First-principles data

We ran harmonic transition-state theory on optB88-vdW//rev-vdW-DF2 on the reaction Ru(PF3)* → Ru* + PF3* on Ru(0001) precovered with 9.8 O per nm² (1.02 nm² cell) (remark: the same calculation in rev-vdW-DF2 missed its lab check on clean surfaces' barriers; the barrier may be too high, as the path starts above the reactants' lowest state; the saddle has no imaginary mode on a rigid slab) and found that its log10 kf(200 °C) in s⁻¹ is -1.0, its log10 kf(300 °C) in s⁻¹ is 1.3 and its log10 kf(400 °C) in s⁻¹ is 2.9. We ran harmonic transition-state theory on optB88-vdW//rev-vdW-DF2 on CH3CHCH2(ads) → CH3CHCH(ads) + H(ads) on the Mo(111) surface (remark: the same calculation in rev-vdW-DF2 missed its lab check on barriers) and found that its log10 kf(200 °C) in s⁻¹ is 7.0, its log10 kf(300 °C) in s⁻¹ is 8.1, its log10 kf(400 °C) in s⁻¹ is 8.9, its common logarithm of the rate constant of the back reaction in s⁻¹ per site, at 300 °C and unit coverages is 5.8 and its log10 of the fraction of gas-phase collisions with the surface that lead to reaction at 300 °C is 0.0.